r2SCAN predicts that a (101) slab of Sr2ZnN2 (I4/mmm) (terminated by Sr over N) has a surface energy of 1.0 J/m².

HSE06 predicts that a Ta substitutional on Zr paired with a Ga substitutional on Zr (Ta(Zr)–Ga(Zr)) in m-ZrO2 (remark: some electrons of Ga_Zr–Ta_Zr(-3) may be the host's own) has a metastable transition level above valence band (-2/-3) of 5.15 eV and a metastable transition level below conduction band (-2/-3) of 0.06 eV.

DD-RSH-CAM predicts that a Mg substitutional on Li (Mg(Li)) in NaLi2CuBr4 (I-42m) (remark: further charges may be stable) has a transition level above valence band (+1/-1) of 5.37 eV and a transition level below conduction band (+1/-1) of 1.29 eV.

r2SCAN with HSE06 band edges predicts that O on F's site in BaMgF4 (Cmc21) (site 4a at 0 0.48 0.35) has a zero phonon line (electron capture at charge 0) of 5.00 eV, a relaxation energy (electron capture at charge 0) of 1.89 eV, a mean phonon energy (electron capture at charge 0) of 44 meV, a lower bound on the Huang Rhys factor (electron capture at charge 0) of 42.8, a classical barrier to nonradiative capture (electron capture at charge 0) of 1.27 eV and an emission peak if radiative (electron capture at charge 0) of 3.10 eV.

HSE06 gives a zinc–selenium divacancy (V(Zn)–V(Se)) in zinc blende ZnSe (F-43m) a metastable transition level above valence band (-1/-2) of 1.47 eV and a metastable transition level below conduction band (-1/-2) of 0.95 eV.

HSE06 gives a (001) slab of La2CuS4 (P2_1/c) (terminated by S over La, from the bulk band edges) an electron affinity of 2.0 eV.

r2SCAN gives a (2-1-11) slab of Zr6O (P-31m) (terminated by 3 Zr over O) a surface energy of 1.7 J/m².

r2SCAN+U predicts that a (10-11) slab of Ba3Mn2O8 (R-3m) (terminated by a half layer of Ba over Ba and O) has a filled surface states above valence top of 0.17 eV and a tensile surface stress averaged over directions of 0.6 N/m.